Calculated properties

formula, symmetry, system, theory, result
MgZnGeSb2, "P-6m2, No. 187", -, r2SCAN, lattice constant a 4.250 Å; cell length c 16.89 Å; calculated density 5.102 g/cm^3; average nearest-neighbour interatomic distance 2.659 Å; shortest Zn nearest-neighbour distance 2.487 Å; maximum distance from Zn to its first-shell neighbors 2.648 Å
hafnium titanium oxide HfTi3O8, "Cmmm, No. 65", +3% biaxial strain parallel to (100), r2SCAN, lattice constant a 6.479 Å; b-axis lattice constant 6.800 Å; cell length c 6.242 Å; calculated density 5.435 g/cm^3; average nearest-neighbour interatomic distance 1.991 Å; shortest Ti nearest-neighbour distance 1.957 Å